DFT results

## Rh4Co [C2/m], (100) slab, 11.4 Å film
EV93 results
density of states within about 0.2 eV of the Fermi level: 1.531 states/eV per atom
spin polarisation near the Fermi level: -8.67 %
largest spin moment on one atom: 1.964 μB

## chalcopyrite cadmium silicon diarsenide, thallium-on-cadmium substitution, 25% Tl
HSE06 results
calculated widest gap near the Fermi level: 0.322 eV
calculated gap between filled and empty levels: 0.000 eV
experimental value: undoped CdSiAs2 (chalcopyrite, I-42d): band gap 1.55 eV (298 K, direct)

## calcium titanium trioxide (CaTiO3) [Imma], neutral missing oxygen atom (4-fold site), 40-atom cell, from the pure elements
SevenNet-0+D3(BJ) (machine-learned potential) results
defect formation energy: 5.53 eV

## Cd3S2Se [Fdd2], (010) slab, 6.3 Å film
HSE12 results
electron affinity: 3.66 eV